{"formula": "Ge2TeI2", "sg": "R-3m", "xc": "r²SCAN+rVV10", "heat of formation [eV atom⁻¹]": -0.18}
{"formula": "scandium zirconium nitride ScZr2N3", "sg": "P-3m1", "xc": "r2SCAN", "heat of formation [eV atom⁻¹]": -2.04}